Simulation summary

| crystal | space group | system | functional | remark | result |
|---|---|---|---|---|---|
| amorphous indium gallium zinc oxide with an atomic ratio of In:Ga:Zn = 2:3:1 | - | O atom (bonded to 2 In and 1 Ga; 2.67 Å from the defect) at interstitial H (charge -1; as a hydroxyl; nearest metals Ga at 2.5 Å, In at 2.6 Å, In at 2.7 Å, In at 3.0 Å and In at 3.2 Å) | DFT-r2SCAN | such values missed their lab check; a learned potential made the glass; it may ionize in a larger cell; metals trap two of the electrons, and in HSE06 such forms are almost never as stable as charge +1 | quadrupole coupling C_Q of ¹⁷O 4.68 MHz; field-gradient asymmetry η 0.02 |
| gas-phase dissociative electron attachment e⁻ + Sb(SiMe3)Cl2 → Sb(SiMe3)Cl⁻ + Cl | - | - | B2GP-PLYP-D3(BJ)//ωB97X-D3(BJ) | not checked against measurements | thermochemical threshold energy at 0 K 1.59 eV |
| monoclinic zirconium(IV) oxide | No. 14 | nitrogen–nitrogen defect pair (N(O)–N(O)), charge +3, spin 1/2, on the O site with 3 Zr at a mean 2.09 Å and the O site with 3 Zr at a mean 2.09 Å, about C1 symmetry, nucleus: O with 4 Zr at 2.05 to 2.34 Å, 3.64 Å from the atom with the most spin | r2SCAN on HSE06 geometries | in a test radical the isotropic part was over 25% off the all-electron value | isotropic ¹⁷O hyperfine coupling a -4.85 MHz; axial ¹⁷O hyperfine coupling b (A∥ = a + 2b) -2.06 MHz |
| one Sb atom in Mo(111) (substitutional site, top surface layer) | - | - | BEEF-vdW on rescaled rev-vdW-DF2 geometries | the same calculation in rev-vdW-DF2 missed its lab check on pure metals | substitution energy (Sb taken from gaseous SbH3 minus 3/2 H2, Mo returned to solid Mo) -3.52 eV; segregation energy (from the like site 5.2 Å deep, negative if this site is favored) -3.29 eV |
| amorphous In-Ga-O with In:Ga = 1:5 | - | O atom (bonded to 3 Ga; 3.60 Å from the defect) at an O vacancy holding two H (charge +2; as one H on metal and a hydroxyl; the missing O was bonded to 1 In and 2 Ga; nearest metals Ga at 1.8 Å, Ga at 1.9 Å, In at 2.3 Å, Ga at 3.1 Å and Ga at 3.3 Å) | LAK on r2SCAN geometries | such values missed their lab check; a learned potential made the glass | quadrupole coupling C_Q of ¹⁷O 4.79 MHz |
| the aqueous oxidation of the Si-H bond of SiH(SiH3)2-H (a cluster model of silicon) by H2O2 | - | 1 further explicit water, etchant at 1 mol/L, multistep oxidation | PBE0-D3(BJ)/SMD//B3LYP-D4 | this method missed its lab check; the change with temperature is unreliable | log10 of the Eyring rate per bond in s⁻¹ (80 °C, 1 mol/L of etchant) -10.0 |
| amorphous In-Ga-Zn oxide (In:Ga:Zn = 1:3:6) | - | Zn atom (with a share of the trapped electrons; neighbours O at 1.85, 1.85 and 1.99 Å; nearest metal Ga at 2.83 Å; 2.65 Å from the defect) at an O vacancy (charge 0; the missing O was bonded to 4 Zn; nearest metals Zn at 1.6 Å, Zn at 1.8 Å, Zn at 1.9 Å, Zn at 2.6 Å and Ga at 3.5 Å) | LAK on r2SCAN geometries | such values missed their lab check; a learned potential made the glass | quadrupole coupling C_Q of ⁶⁷Zn 49.7 MHz; field-gradient asymmetry η 0.81 |
| amorphous In-Zn-O with In:Zn = 1:1 | - | O atom (bonded to 3 In and 1 Zn; 3.98 Å from the defect) at interstitial H (charge +1; as a hydroxyl; nearest metals Zn at 2.5 Å, Zn at 2.5 Å, In at 2.7 Å, In at 3.0 Å and In at 3.0 Å) | HSE06 on r2SCAN geometries | such values missed their lab check; a learned potential made the glass; the sign means little, as η is near 1 | quadrupole coupling C_Q of ¹⁷O -1.22 MHz |
| HfO2 in the tetragonal P42/nmc structure with Ba replacing 6.25% of the cations, charge-balanced by vacancies on 3.12% of the O sites | - | epitaxially strained to the (111) plane of the polar phase at +2% biaxial strain, in its own lowest-energy orientation, single Hf30Ba2O62 SQS | DFT-r2SCAN | not checked against measurements; the tetragonal cell is distorted, and is tetragonal only on average | shortest edge of the pseudocubic cell 5.144 Å; middle edge of the pseudocubic cell 5.144 Å; longest edge of the pseudocubic cell 5.288 Å |
| W_Ga-H complex near the a-Al2O3/a-InGa3Zn2O8 interface | - | distance from interface 1 into the amorphous InGa3Zn2O8: 0.6 Å | DFT-r2SCAN | one site in one model; includes a wider rearrangement of the stack; an unsure charge correction; the passivant doesn't stay bonded at the defect; its depth differs with its charge; not checked against measurements | binding energy (positive if bound) relative to interstitial H 5.5 Å into the amorphous InGa3Zn2O8 (Fermi level at the VBM of amorphous InGa3Zn2O8) -0.08 eV; binding energy (positive if bound) relative to interstitial H 5.5 Å into the amorphous InGa3Zn2O8 (Fermi level at mid-gap of amorphous InGa3Zn2O8) -0.08 eV; binding energy (positive if bound) relative to interstitial H 5.5 Å into the amorphous InGa3Zn2O8 (Fermi level at the CBM of amorphous InGa3Zn2O8) -0.08 eV |
| α-aluminum(III) oxide | No. 167 | gallium–nitrogen defect pair (Ga(Al)–N(O)), charge +2, spin 1/2, about C1 symmetry, nucleus: Al with 5 O at 1.84 to 1.98 Å and 1 N at 1.96 Å, 1.96 Å from the atom with the most spin | PBEsol on HSE06 geometries | the isotropic part lacks core polarization | isotropic ²⁷Al hyperfine coupling a -17.2 MHz; axial ²⁷Al hyperfine coupling b (A∥ = a + 2b) 0.51 MHz |
| amorphous indium gallium zinc oxide with an atomic ratio of In:Ga:Zn = 2:1:1 | - | O atom (bonded to 3 In and 1 Ga; 3.38 Å from the defect) at an O vacancy holding one H (charge +1; as H on metal; the missing O was bonded to 1 In, 2 Ga and 1 Zn; nearest metals Ga at 1.8 Å, Zn at 1.8 Å, In at 2.2 Å, Ga at 2.9 Å and In at 3.7 Å) | DFT-r2SCAN | such values missed their lab check; a learned potential made the glass; the sign means little, as η is near 1 | quadrupole coupling C_Q of ¹⁷O -3.75 MHz; field-gradient asymmetry η 0.94 |